First-principles data

- rhombohedral ordered Mg0.5Cd0.5SnO3 [R3, rhombohedral]: SevenNet-l3i5+D3(BJ) (machine-learned potential) wavenumber of the lowest-lying optical phonon at the Brillouin zone centre (negative if imaginary) 114.3 cm-1
- B2 AgMg, (001) biaxial strain, ε = -1.5%: EAM (force field) wavenumber of the lowest-lying optical phonon at the Brillouin zone centre (negative if imaginary) 229.8 cm-1
- tetragonal AuNi2Pd [I-4m2, tetragonal]: PET-OMat-S (machine-learned potential) wavenumber of the lowest-lying optical phonon at the Brillouin zone centre (negative if imaginary) 126.5 cm-1
- trigonal ordered Mg0.5Zn0.5O [P3m1, trigonal], (0001) biaxial strain, ε = +1%: GGA-PBEsol wavenumber of the lowest-lying optical phonon at the Brillouin zone centre (negative if imaginary) 133.0 cm-1, average electronic part of the relative permittivity 3.831, zero-frequency electronic refractive index (directional average) 1.957
- monoclinic ordered PbZr0.5Hf0.5Se3 [Cm, monoclinic]: GGA-PBEsol wavenumber of the lowest-lying optical phonon at the Brillouin zone centre (negative if imaginary) 20.99 cm-1
- trigonal Ge3Si2Sn [P3m1, trigonal]: PET-OMAD-S (machine-learned potential) wavenumber of the lowest-lying optical phonon at the Brillouin zone centre (negative if imaginary) 42.90 cm-1
- L12 AuPd3: PW91 wavenumber of the lowest-lying optical phonon at the Brillouin zone centre (negative if imaginary) 110.6 cm-1
- 4H-Ge [P63/mmc]: r²SCAN wavenumber of the lowest-lying optical phonon at the Brillouin zone centre (negative if imaginary) 51.84 cm-1
- tetragonal ordered Ga0.5Al0.5P [P-4m2, tetragonal]: GGA-PBEsol wavenumber of the lowest-lying optical phonon at the Brillouin zone centre (negative if imaginary) 116.9 cm-1
- rutile GeO2 [P42/mnm, tetragonal], [110] axis strained uniaxially by -0.75%: GGA-PBE wavenumber of the lowest-lying optical phonon at the Brillouin zone centre (negative if imaginary) 150.3 cm-1
- ZrRuNiSi2 [I-4m2]: PET-OMat-S (machine-learned potential) wavenumber of the lowest-lying optical phonon at the Brillouin zone centre (negative if imaginary) 123.5 cm-1
- orthorhombic ordered Cd0.5Zn0.5SnO2 [Imm2, orthorhombic]: MACE-MPA-0 (machine-learned potential) wavenumber of the lowest-lying optical phonon at the Brillouin zone centre (negative if imaginary) 60.70 cm-1
- tetragonal NbVZn6 [P4/mmm, tetragonal]: SevenNet-0 (machine-learned potential) wavenumber of the lowest-lying optical phonon at the Brillouin zone centre (negative if imaginary) 93.19 cm-1
- SiSn [Pmma], -2.4% biaxial strain in the (001) plane, other dimensions held: LDA (remark: doubtful) wavenumber of the lowest-lying optical phonon at the Brillouin zone centre (negative if imaginary) 36.94 cm-1
- trigonal Au4In2Pd3Sb3 [P3m1, trigonal]: MACE-MPA-0 (machine-learned potential) wavenumber of the lowest-lying optical phonon at the Brillouin zone centre (negative if imaginary) 11.60 cm-1
- tetragonal ordered PbS0.5Se0.5 [P4/mmm, tetragonal], [001] axis strained uniaxially by -2%: GGA-PBEsol wavenumber of the lowest-lying optical phonon at the Brillouin zone centre (negative if imaginary) 12.69 cm-1